Q: What does MACE-MPA-0 (machine-learned potential) give for PtV₂Si₂ [P4/mbm, no. 127]?
A: The formation energy from the elements is -0.58 eV per atom.

Task: estimate the r²SCAN result for TiCoCuAl [Pmmm, no. 47].
Answer: formation energy from the elements -0.29 eV per atom

Q: What does PET-OMat-S (machine-learned potential) give for NiCuAl₂ [R3m, no. 160]?
A: The formation energy from the elements is -0.12 eV per atom.

Q: What does GGA-PBEsol give for Mg₃ZnO₄ [Pm, no. 6]?
A: The formation energy from the elements is -2.37 eV per atom.

Task: estimate the DFT-LDA result for Mg₄AsPN₆ [Cm, no. 8].
Answer: formation energy from the elements -1.01 eV per atom

Task: estimate the HSE result for Ti₅Mo₃ [P4/mmm, no. 123] (remark: doubtful: it includes the strain energy of another functional's geometry).
Answer: formation energy from the elements 0.00 eV per atom

Task: estimate the DFT-LDA result for La₆AlInC₂ [Fm3̄m, no. 225].
Answer: formation energy from the elements -0.17 eV per atom

Q: What does PET-OMAD-S (machine-learned potential) give for Cs₄SSe [R3̄m, no. 166]?
A: The formation energy from the elements is -1.08 eV per atom.

Task: estimate the r²SCAN+D3(BJ)-ATM result for NbTa₃CN₃ [P3m1, no. 156].
Answer: formation energy from the elements -1.13 eV per atom

Task: estimate the PET-OMat-S (machine-learned potential) result for Mg5Ni [P4/mmm].
Answer: formation energy from the elements -0.05 eV per atom

Task: estimate the HSE result for Sn₂Ge₃ [R3m, no. 160].
Answer: formation energy from the elements 0.05 eV per atom

Task: estimate the r²SCAN result for Cu₃In [Pm3̄m, no. 221].
Answer: formation energy from the elements 0.02 eV per atom